DFT results

trigonal Na$_{2}$Nb$_{2}$Se$_{3}$S (P3m1), (11-20) facet, 3.5 Å thick film | WC (remark: doubtful: it includes the strain energy of another functional's geometry) | E$_{surf}$ 0.80 J/m^2